ruthenium (0001) surface, bare before adsorption, with 4.0 × 10¹⁴ Cl atoms/cm² adsorbed, 0.76 nm² supercell by r²SCAN+rVV10 (remark: from a provisional projection) => ICOHP averaged over the bonds from added Cl in a face-centred cubic (fcc) hollow to its 3 Ru neighbours -1.81 eV, average ICOBI-derived bond order between an added Cl atom in an fcc hollow and its 3 bonded Ru neighbors 0.26